Ni4VTi5(110) surface (P4/m, no. 83) by DFT (r2SCAN) → vacuum work function 3.7 eV
CoFeSc2GaO7 (P63mc) by r²SCAN+U → G-modulus 70 GPa, E-modulus 187 GPa
VTi2TeSe4 (C2/m, no. 12) by r²SCAN+rVV10 → V/N 22 Å³/atom
CrGa2ScSe6 (P3m1, no. 156) by r²SCAN+rVV10 → enthalpy of formation -1.0 eV atom⁻¹